Calculated properties

Task: estimate the DFT-r2SCAN result for Cs2Ca(CO3)2 (R-3m, no. 166).
Answer: magnitude of CQ(O) 7.81 MHz and maximum oxygen nuclear quadrupole resonance (NQR) frequency 2.07 MHz

Q: What does DFT-r2SCAN give for CaZnOS (Pnma)?
A: The magnitude of CQ(Zn) is 17.2 MHz, the maximum zinc nuclear quadrupole resonance (NQR) frequency is 4.94 MHz, the principal EFG component Vzz at the O site is 5.35 ×10²¹ V/m², the O quadrupolar asymmetry parameter ηQ is 0.80, the magnitude of CQ(O) is 3.31 MHz and the maximum oxygen nuclear quadrupole resonance (NQR) frequency is 0.905 MHz.

Task: estimate the r2SCAN+U result for RbBiCu2F8 (I422, no. 97).
Answer: magnitude of CQ(Bi) 27.4 MHz, maximum bismuth nuclear quadrupole resonance (NQR) frequency 4.57 MHz, principal EFG component Vzz at the Cu site -16.0 ×10²¹ V/m², Cu quadrupolar asymmetry parameter ηQ 0.06, magnitude of CQ(Cu) 84.9 MHz and maximum copper nuclear quadrupole resonance (NQR) frequency 42.5 MHz

Task: estimate the DFT-r2SCAN result for MgPd2Si2 (Fmmm, no. 69).
Answer: magnitude of CQ(Pd) 49.3 MHz, maximum palladium nuclear quadrupole resonance (NQR) frequency 14.8 MHz, principal EFG component Vzz at the Si site -2.53 ×10²¹ V/m² and Si quadrupolar asymmetry parameter ηQ 0.30

Task: estimate the DFT-r2SCAN result for K2B2S7 (C2/c).
Answer: magnitude of CQ(B) 0.205 MHz and maximum boron nuclear quadrupole resonance (NQR) frequency 0.117 MHz

Task: estimate the DFT-r2SCAN result for EuMgPd (Pnma, no. 62).
Answer: magnitude of CQ(Mg) 0.976 MHz, maximum magnesium nuclear quadrupole resonance (NQR) frequency 0.284 MHz, principal EFG component Vzz at the Pd site -6.19 ×10²¹ V/m², Pd quadrupolar asymmetry parameter ηQ 0.59, magnitude of CQ(Pd) 98.8 MHz and maximum palladium nuclear quadrupole resonance (NQR) frequency 28.0 MHz

Q: What does DFT-r2SCAN give for Sc2NbGa3 (Cmmm, no. 65)?
A: The magnitude of CQ(Nb) is 35.2 MHz and the maximum niobium nuclear quadrupole resonance (NQR) frequency is 5.39 MHz.

Q: What does DFT-r2SCAN give for Cr2ZrSe4 (C2/m, no. 12)?
A: The magnitude of CQ(Zr) is 10.5 MHz and the maximum zirconium nuclear quadrupole resonance (NQR) frequency is 2.95 MHz.

Q: What does r2SCAN+rVV10 give for Rb2TlTeS (P21/m, no. 11)?
A: The magnitude of CQ(S) is 18.7 MHz and the maximum sulfur nuclear quadrupole resonance (NQR) frequency is 9.37 MHz.

Task: estimate the DFT-r2SCAN result for KLiSiAs2 (C2/m, no. 12).
Answer: magnitude of CQ(Li) 0.083 MHz, maximum lithium nuclear quadrupole resonance (NQR) frequency 0.042 MHz, principal EFG component Vzz at the Si site -0.42 ×10²¹ V/m² and Si quadrupolar asymmetry parameter ηQ 0.21

Task: estimate the DFT-r2SCAN result for CaMg2Rh (Cmcm, no. 63).
Answer: magnitude of CQ(Mg) 6.18 MHz, maximum magnesium nuclear quadrupole resonance (NQR) frequency 1.74 MHz, principal EFG component Vzz at the Rh site -0.88 ×10²¹ V/m² and Rh quadrupolar asymmetry parameter ηQ 0.37

Task: estimate the r2SCAN+rVV10 result for Pd3P2Se6S2 (P-3m1, no. 164).
Answer: magnitude of CQ(S) 24.8 MHz and maximum sulfur nuclear quadrupole resonance (NQR) frequency 12.4 MHz

Task: estimate the DFT-r2SCAN result for Zr2PtAl3 (R-3m, no. 166).
Answer: magnitude of CQ(Al) 3.84 MHz and maximum aluminum nuclear quadrupole resonance (NQR) frequency 1.05 MHz

Q: What does DFT-r2SCAN give for V5MoRu2 (I4/mmm, no. 139)?
A: The magnitude of CQ(Ru) is 67.7 MHz and the maximum ruthenium nuclear quadrupole resonance (NQR) frequency is 20.3 MHz.

Task: estimate the DFT-r2SCAN result for InGa3 (P63/mmc).
Answer: magnitude of CQ(Ga) 4.20 MHz and maximum gallium nuclear quadrupole resonance (NQR) frequency 2.17 MHz

Q: What does r2SCAN+rVV10 give for BaNbAs (P4/nmm, no. 129)?
A: The magnitude of CQ(Nb) is 30.6 MHz, the maximum niobium nuclear quadrupole resonance (NQR) frequency is 5.09 MHz, the principal EFG component Vzz at the As site is -1.68 ×10²¹ V/m², the As quadrupolar asymmetry parameter ηQ is 0.00, the magnitude of CQ(As) is 12.6 MHz and the maximum arsenic nuclear quadrupole resonance (NQR) frequency is 6.31 MHz.